Calculated properties

According to BEEF-vdW, the (110) surface of ordered CoGe₀.₂Si₀.₈ (No. 83) (t_film = 13.6 Å) (remark: doubtful: it includes the strain energy of another functional's geometry) has a surface energy of 1.18 J/m².

According to r²SCAN, the (10-10) surface of Bi₂PY₃ (No. 164) (t_film = 3.6 Å) (remark: doubtful: it includes the strain energy of another functional's geometry) has a surface energy of 1.17 J/m².

At the GGA-PBEsol level, the (010) surface of Ti4W (P21/m) (6.9 Å film) shows a surface energy of 2.18 J/m².

At the r²SCAN+D3(BJ)-ATM level, the (010) surface of AgInS₃Ti (No. 63) (t_film = 15.1 Å) (remark: doubtful: the k-mesh, or the interpolation on it, may be too coarse) shows a surface energy of 0.57 J/m².

According to GGA-PBEsol, the (10-10) surface of AuInNi₂ (No. 183) (t_film = 14.6 Å) has a surface energy of 1.36 J/m².

At the r²SCAN level, the (100) surface of CoCuPt₂ (No. 139) (t_film = 3.8 Å) shows a surface energy of 2.03 J/m².

At the MACE-MPA-0 (machine-learned potential) level, the (110) surface of VMnRuZn (F-43m) (8.3 Å film) shows a surface energy of 1.80 J/m².

According to r²SCAN+SOC, the (110) surface of TiTa4Nb5 (P4/mmm) (9.3 Å film) (remark: doubtful: it includes the strain energy of another functional's geometry) has a surface energy of 2.28 J/m².

At the HSE level, the (100) surface of ordered Mg₀.₅Hg₀.₅S (No. 33) (t_film = 3.5 Å) shows a surface energy of 0.27 J/m².

According to WC, the (010) surface of AlAsGaSb (No. 25) (t_film = 18.8 Å) (remark: doubtful: it includes the strain energy of another functional's geometry) has a surface energy of 0.67 J/m².

At the MEAM (force field) level, the (101) surface of Ag₉Cu (No. 83) (t_film = 13.5 Å) shows a surface energy of 1.00 J/m².

At the r²SCAN-L level, the (001) surface of Cs₂F₄Hg (No. 139) (t_film = 7.1 Å) (remark: doubtful: it includes the strain energy of another functional's geometry) shows a surface energy of 0.16 J/m².